Computed values

Cu2AlTe3 (Imm2) by r2SCAN -> modulus of rigidity 20 GPa, Young's modulus E 53 GPa
ScRu4P2 (P42/mnm) by r2SCAN -> calculated bandgap energy 0.0 eV